Within r2SCAN, MoK2O2S2(001) (space group C2/c) (thickness t = 4.1 Å) is found to have a surface energy γ of 0.17 J m⁻².